9R perovskite barium metasilicate, silicon-site vacancy (V_{Si}), Wyckoff site 6c, atomic coordinates 0, 0, 0.38
functional: r2SCAN with HSE06 band edges
charge-state transition level (+2/0) referenced to the VBM: 0.22 eV
charge-state transition level (+2/0) under the CBM: 5.09 eV
charge-state transition level (0/−2) referenced to the VBM: 0.61 eV
charge-state transition level (0/−2) under the CBM: 4.70 eV
charge-state transition level (−2/−3) referenced to the VBM: 1.40 eV
charge-state transition level (−2/−3) under the CBM: 3.91 eV

Pd3(AsO4)2 (P-1), (11-1) surface, ending in O over O and As, from the bulk band edges
functional: r2SCAN
ionization potential: 6.57 eV